First-principles data

crystal, space group, case, method, remark, result
ordered Sn₀.₂₅Ge₀.₇₅, "R3m, #160", "(112̄0) surface, H-capped slab of thickness 6.3 Å", PBE+D3(BJ), -, ionization potential (IP) 4.51 eV
ZrNbC₂ (zirconium niobium carbide), "R3̄m, #166", -, optB88-vdW, doubtful: it includes the strain energy of another functional's geometry, E_form -0.86 eV/atom